crystal; symmetry; case; method; remark; result; experiment
Zr3Si2; P4/mbm; -; DFT (PBEsol); -; volume per atom 18 Å³ per atom; -
GaI2 (digallium tetraiodide); C2; (100) surface, 12.4 Å film; HSE06 hybrid DFT; -; surface energy σ 0.0 J/m²; -
C4Hf2SiTi(11-20) slab; P3m1; 5.1 Å film; HISS; -; calculated lowest direct band-gap energy E_dir 1.058 eV; -
Ga (elemental gallium); Cmcm; (110) surface, 7.9 Å film; DFT-LDA; doubtful: it includes the strain energy of another functional's geometry; surface energy σ 0.6 J/m²; Ga (Cmce): mean surface energy 0.77 J/m² (293 K)
LaNi2Ga intermetallic; R-3m; (10-10) surface, 12.0 Å film; HSEsol; doubtful: it includes the strain energy of another functional's geometry; surface energy σ 1.7 J/m²; -
vanadium tin germanide (V6SnGe); Pm-3; Zn_Ge, 1 in 4; PET-MAD-S 1.6 (machine-learned potential); -; energy of substitution 1.5 eV; -
TaCo4Cu intermetallic; F-43m; neutral V_Co, 24-atom cell, from the pure elements; HSE06 hybrid DFT; doubtful: it includes the strain energy of another functional's geometry; E_f 0.4 eV; -
CHf2N2Nb(100) slab; I4mm; 9.5 Å film; r2SCAN+SOC; -; density of states N(E) averaged over approximately EF ± 0.2 eV 0.422 states/eV per atom; -
CaLa4Ag5; P4/mmm; neutral Ca-on-La antisite (site 1 of 2), 40-atom cell; r2SCAN meta-GGA; -; density of states N(E) averaged over approximately EF ± 0.4 eV 0.854 states/eV per atom; -
MnIr5 intermetallic; Cmmm; (010) surface, 22.7 Å film; DFT (PBEsol); -; "mean nearest-neighbour (NN) spacing 2.630 Å; vertical distance between the film's topmost and bottommost nuclei 20.59 Å; smallest interatomic separation 2.560 Å"; -
lanthanum yttrium gold silicide (LaYAuSi3); Fmmm; Cd_Au, 1 in 4; r2SCAN meta-GGA; -; energy of substitution 1.8 eV; -
hafnium zirconium chromium nitride (Hf2ZrCr2N5); R-3m; neutral Hf_Zr, 40-atom cell, from the pure elements; MACE-MPA-0 (machine-learned potential); -; E_f -0.2 eV; -
BBaF2GaO3; P63/m; -; DD-r2SCANH; -; "calculated largest eigenvalue gap in the neighborhood of the Fermi level 9.411 eV; calculated energy gap between occupied and unoccupied states 9.411 eV"; -
CsAsH; C2/m; neutral H vacancy, 54-atom cell; r2SCAN meta-GGA; -; "calculated largest eigenvalue gap in the neighborhood of the Fermi level 0.651 eV; calculated energy gap between occupied and unoccupied states 0.188 eV"; -
indium gallium aluminum nitride (InGa4Al3N8); Pm; neutral Ga_In, 64-atom cell; HSE06 hybrid DFT; -; "calculated largest eigenvalue gap in the neighborhood of the Fermi level 3.364 eV; calculated energy gap between occupied and unoccupied states 3.364 eV"; -
HfS2Se4Sn2; P3m1; N_S (next to 3 Hf), 1 in 8; rVV10; doubtful: the moment doesn't fit the electron count, so bands are partly filled on this k-mesh; "net spin magnetic moment per cell 0.556 Bohr magnetons; maximum local spin moment 0.139 Bohr magnetons"; -
AuCu2GaTe4; I-42m; Si substituting for Ga, 1 in 4; HSE06 hybrid DFT; -; density of states N(E) averaged over approximately EF ± 0.4 eV 0.453 states/eV per atom; -
SrCaAu2Sn2 intermetallic; P-3m1; Ba_Sr, 1 in 6; DFT (PBEsol); doubtful; density of states N(E) averaged over approximately EF ± 0.4 eV 0.388 states/eV per atom; -
zinc zirconium fluoride (Zn2ZrF8); C2/m; (100) surface, 9.4 Å film; DFT (PBEsol); -; valence band maximum below the vacuum level 8.2 eV; -
SrMg9Y2 intermetallic; R-3m; neutral V_Sr, 48-atom cell; r2SCAN meta-GGA; -; density of states N(E) averaged over approximately EF ± 0.4 eV 0.774 states/eV per atom; -
molybdenum indium oxide (MoInO4); Cmmm; (010) surface, 13.6 Å film; GAM; doubtful: it includes the strain energy of another functional's geometry; surface energy σ 0.5 J/m²; -
AsIrSb(001) slab; P21/c; 8.8 Å film; HISS; -; E_vac − EF 4.9 eV; -
Al5P3Sb2; Imm2; -; PET-OMAD-S (machine-learned potential); -; "arithmetic mean of the Voigt and Reuss shear moduli 35.81 GPa; VRH Young's modulus 91.30 GPa; νH 0.275; empirically predicted hardness HV 5.407 GPa; polycrystalline longitudinal sound velocity 5.882 km s⁻¹; transverse sound velocity vt of the polycrystalline aggregate 3.278 km s⁻¹"; -
NbFe2 intermetallic; Fd-3m; -; rVV10; -; "density of states N(E) averaged over approximately EF ± 0.4 eV 1.325 states/eV per atom; spin polarisation near the Fermi level -3.04 %; maximum local spin moment 0.930 Bohr magnetons"; -